formula	system	functional	remark	result
an extra Cl atom in amorphous W64B20N16	in one cell, at the most stable site, with nearby atoms W 2.43, W 2.43, W 2.44, W 2.54, N 2.72, N 2.76, W 2.84 Å away, without zero-point energy	PBEsol on rescaled r²SCAN geometries	not checked against measurements; a most stable site has a host atom moved to another place, and a lower one may have been missed; a learned potential made the glass	solution energy E_s per dissolved atom at the energetically preferred site, from Cl2 gas 0.95 eV
added carbon atom in amorphous Ti42C17N41	in one cell, at the most stable site, with nearby atoms N 1.33, C 1.45, Ti 2.11, Ti 2.38, Ti 2.60, Ti 2.67 Å away, without zero-point energy	r²SCAN	not checked against measurements; a most stable site has a host atom moved to another place, and a lower one may have been missed; a learned potential made the glass	per-atom solution energy at the ground-state site, relative to diamond -0.15 eV